Calculated properties

## alpha-quartz SiO2 (P3221), B on Si's site next to interstitial Na
HSE06 results
binding energy (positive if they attract) (Fermi level at the valence band's top): 0.26 eV
binding energy (positive if they attract) (Fermi level at mid-gap): 1.38 eV
binding energy (positive if they attract) (between neutral defects): 6.89 eV

## monoclinic O$_{2}$Zr, ($\mathrm{Ga_{Zr}}$–$\mathrm{Mg_{Zr}}$) defect complex
HSE06 results
remark: the host may rearrange around Ga_Zr–Mg_Zr(-1)
binding energy (positive if they attract) (Ga_Zr(-1) + Mg_Zr(0) → Ga_Zr–Mg_Zr(-1)): 0.87 eV

## monoclinic HfO2 (P21/c), C on O's site next to Lu on Hf's site
HSE06 results
binding energy (positive if they attract) (C_O(+4) + Lu_Hf(-1) → C_O–Lu_Hf(+3)): 1.09 eV
binding energy (positive if they attract) (C_O(+3) + Lu_Hf(-1) → C_O–Lu_Hf(+2)): 1.07 eV
binding energy (positive if they attract) (C_O(+1) + Lu_Hf(-1) → C_O–Lu_Hf(0)): 0.53 eV
binding energy (positive if they attract) (C_O(-2) + Lu_Hf(-1) → C_O–Lu_Hf(-3)): -0.88 eV

## GaInO$_{4}$Zn (P2/m), ($\mathrm{W_{In}}$–$\mathrm{H_{i}}$) defect complex, ordered alloy structure
PBE0 results
binding energy (positive if they attract) (W_In(+2) + H_i(+1) → W_In–H_i(+3)): -0.36 eV
binding energy (positive if they attract) (W_In(+1) + H_i(+1) → W_In–H_i(+2)): -0.19 eV

## AsGa, ($\mathrm{Cu_{Ga}}$–$\mathrm{Se_{As}}$) defect complex
HSE06 results
binding energy (positive if they attract) (Fermi level at the valence band's top): 0.47 eV
binding energy (positive if they attract) (Fermi level at mid-gap): 0.90 eV
binding energy (positive if they attract) (Fermi level at the conduction band's bottom): 0.90 eV
binding energy (positive if they attract) (between neutral defects): 1.81 eV

## AlN, ($\mathrm{S_{N}}$–$\mathrm{N_{i}}$) defect complex
r2SCAN results
remark: the host may rearrange around S_N–N_i(-2)
binding energy (positive if they attract) (S_N(+1) + N_i(-3) → S_N–N_i(-2)): 1.80 eV

## 3C-CSi, ($\mathrm{O_{C}}$–$\mathrm{Va_{C}}$) defect complex
HSE06 results
binding energy (positive if they attract) (O_C(+2) + v_C(+2) → O_C–v_C(+4)): -1.61 eV
binding energy (positive if they attract) (O_C(+2) + v_C(+1) → O_C–v_C(+3)): -0.17 eV
binding energy (positive if they attract) (O_C(+2) + v_C(0) → O_C–v_C(+2)): 1.25 eV
binding energy (positive if they attract) (O_C(+1) + v_C(0) → O_C–v_C(+1)): 1.76 eV
binding energy (positive if they attract) (O_C(0) + v_C(0) → O_C–v_C(0)): 2.16 eV

## A-La$_{2}$O$_{3}$, ($\mathrm{N_{O}}$–$\mathrm{Zr_{La}}$) defect complex
HSE06 results
binding energy (positive if they attract) (Fermi level at mid-gap): 0.53 eV
binding energy (positive if they attract) (Fermi level at the conduction band's bottom): 0.27 eV

## diamond-cubic Ge (Fd-3m), Al on Ge's site next to C on Ge's site
r2SCAN results
binding energy (positive if they attract) (Al_Ge(-1) + C_Ge(0) → Al_Ge–C_Ge(-1)): 0.64 eV

## GaN, ($\mathrm{Be_{Ga}}$–$\mathrm{O_{N}}$) defect complex
r2SCAN results
binding energy (positive if they attract) (Be_Ga(-1) + O_N(+1) → Be_Ga–O_N(0)): 0.87 eV

## rutile GeO$_{2}$ (P4$_{2}$/mnm), ($\mathrm{Va_{O}}$–$\mathrm{H_{i}}$) defect complex
HSE06 results
remark: the atom fills the vacancy
binding energy (positive if they attract) (Fermi level at mid-gap): -0.20 eV
binding energy (positive if they attract) (Fermi level at the conduction band's bottom): 1.32 eV
binding energy (positive if they attract) (between neutral defects): 1.32 eV

## bixbyite In$_{2}$O$_{3}$, ($\mathrm{Al_{In}}$–$\mathrm{Mo_{In}}$) defect complex
PBE0 results
binding energy (positive if they attract) (Al_In(0) + Mo_In(+3) → Al_In–Mo_In(+3)): 0.17 eV
binding energy (positive if they attract) (Al_In(0) + Mo_In(+2) → Al_In–Mo_In(+2)): 0.10 eV
binding energy (positive if they attract) (Al_In(0) + Mo_In(+1) → Al_In–Mo_In(+1)): -0.01 eV